At the r2SCAN level, the point defect Hg_Cd[0] (site 4 of 4) in MgCd4Hg3S8 (magnesium cadmium mercury sulfide) [P3m1, #156] (48-atom simulation cell) shows a mean outward shift of the defect site's first shell of neighbours of 0.021 Å and a largest shift of a host atom of 0.029 Å. At the r²SCAN+D3(BJ) level, the point defect V_Ti[0] in Zr2TiS6 (zirconium titanium sulfide) [P-3m1, #164] (36-atom simulation cell) shows a mean outward shift of the defect site's first shell of neighbours of 0.033 Å and a largest shift of a host atom of 0.113 Å.